Formula  Symmetry  Case  Functional  Remark  Lowest principal value of the migration dipole tensor, P<sub>saddle</sub> − ⟨P<sub>ground</sub>⟩ with the ground state averaged over its orientations (positive when it dilates the lattice) [eV]  Second-largest eigenvalue of the migration dipole tensor P<sub>sad</sub> − ⟨P<sub>gs</sub>⟩, ground state averaged over its orientations, positive sign for dilation [eV]  Maximum eigenvalue of the elastic dipole difference P<sub>saddle</sub> − ⟨P<sub>gs</sub>⟩, with ⟨ ⟩ the average over orientations (positive = expansive) [eV]
HfO<sub>2</sub> (hafnia)  No. 29  K hopping between interstitial positions, path: the lowest for long-range travel along one line, charge +1  DFT (PBEsol)  a rival form or path lies close; not checked against measurements  -13.3  4.5  18.8
HfZrO<sub>4</sub> (HZO)  No. 7  Ca hopping between interstitial positions, an ordered alloy, path: the lowest for long-range travel along one line, charge +2  DFT (PBEsol)  depends on the cell's size; a rival form or path lies close; not checked against measurements  -3.4  0.0  14.9
4H-silicon carbide  No. 186  F hopping between interstitial positions, path: the lowest for long-range travel within one plane, charge -1  DFT (r2SCAN)  a rival form or path lies close; not checked against measurements  -3.0  -1.7  25.4
sapphire (aluminum oxide)  -  Be hopping between interstitial positions, path: the lowest for long-range travel, charge +2  hybrid DFT (HSE06)  not checked against measurements  -5.7  7.9  19.4
diamond cubic silicon  -  Pd hopping between interstitial positions, path: the lowest for long-range travel, charge 0  hybrid DFT (HSE06)  the same calculation in r2SCAN missed its lab check  1.1  3.8  3.8
zinc-blende aluminum arsenide  -  diffusion of Al-site Si via Al vacancies, path: the lowest for long-range travel, charge -2  DFT (r2SCAN)  not checked against measurements  -3.8  -3.0  4.3
A-type lanthana  -  W hopping between interstitial positions, path: the lowest for long-range travel within one plane, charge +2  DFT (PBEsol)  not checked against measurements  4.9  14.9  30.9
zinc-blende GaP  F-43m  O migration by the interstitial mechanism, path: the lowest for long-range travel, charge 0  DFT (PBEsol)  not checked against measurements  -3.0  0.2  1.7
c-indium(III) oxide  -  Cl hopping between interstitial positions, path: the lowest for long-range travel, charge +1  DFT (r2SCAN)  a rival form or path lies close; not checked against measurements  -4.4  -1.7  8.1
W (tungsten)  No. 229  diffusion of W-site Zn via W vacancies, path: the lowest for long-range travel  RPBE  the same calculation in PBEsol missed its lab check  -2.9  3.8  5.2
cubic Y2O3  Ia-3  Si migration by the vacancy mechanism, path: the lowest for long-range travel, on Y's site, paired with a vacancy of Y, charge -2  DFT (r2SCAN)  a rival form or path lies close; not checked against measurements  -20.3  -0.8  1.6
monoclinic zirconium dioxide  No. 14  diffusion of Zr-site Nb via Zr vacancies, path: the lowest for long-range travel along one line, charge -3  DFT (r2SCAN)  a rival form or path lies close; not checked against measurements  -8.1  7.6  12.2
bcc tantalum  -  diffusion of Ta-site Mg via Ta vacancies, path: the lowest for long-range travel  RPBE  a rival form or path lies close; the same calculation in PBEsol missed its lab check  -2.9  1.6  3.4
Nb (niobium)  No. 229  Nb vacancy diffusion, path: a nearest-neighbour hop  DFT (r2SCAN)  an unconfirmed saddle; the same calculation in PBEsol missed its lab check  -7.0  2.9  2.9
fcc iridium  No. 225  diffusion of Ir-site Sn via Ir vacancies, path: the lowest for long-range travel  DFT (PBEsol)  this method missed its lab check  -0.2  4.1  18.9
hcp cobalt  No. 194  C hopping between interstitial positions, path: the lowest for long-range travel within one plane  RPBE  this method missed its lab check  -6.4  2.4  10.4
rock-salt titanium nitride  -  diffusion of Ti-site In via Ti vacancies, path: the lowest for long-range travel  DFT (r2SCAN)  a rival form or path lies close; not checked against measurements  4.7  6.5  26.6
rutile germania  No. 136  C hopping between interstitial positions, path: the lowest for long-range travel along one line, charge +4  DFT (r2SCAN)  not checked against measurements  -12.6  7.5  16.9
wurtzite gallium nitride  No. 186  H hopping between interstitial positions, path: the lowest for long-range travel within one plane, charge +1  hybrid DFT (HSE06)  a rival form or path lies close; not checked against measurements  -11.4  -5.0  -0.2
diamond-cubic germanium  No. 227  Mn hopping between interstitial positions, path: the lowest for long-range travel, charge +2  DFT (r2SCAN)  this method missed its lab check  1.6  2.5  2.5
C (carbon)  No. 227  diffusion of C-site In via C vacancies, path: the lowest for long-range travel, charge +1  DD-r2SCAN  the same calculation in r2SCAN missed its lab check  -17.6  20.8  61.7
w-aluminum nitride  -  H hopping between interstitial positions, path: the lowest for long-range travel along one line, charge -1  DFT (r2SCAN)  not checked against measurements  -10.9  7.1  7.1
anatase (titanium dioxide)  -  N hopping between interstitial positions, path: the lowest for long-range travel, charge +3  hybrid DFT (HSE06)  not checked against measurements  -4.0  -3.0  3.9
wurtzite zinc oxide  No. 186  C hopping between interstitial positions, path: the lowest for long-range travel within one plane, charge +4  DFT (PBEsol)  a rival form or path lies close; not checked against measurements  -5.1  -2.2  1.2